Computed values

HSE06 with independent particles, at long wavelengths predicts that Cs2CrF5 [No. 123] has a long-wave birefringence by independent particles on HSE06's bands of 0.012 and a long-wave refractive index by independent particles on HSE06's bands of 1.47. HSE06 with independent particles, at long wavelengths predicts that MgHg2CdSe4 [I-42m] has a long-wave birefringence by independent particles on HSE06's bands of 0.020 and a long-wave refractive index by independent particles on HSE06's bands of 2.55.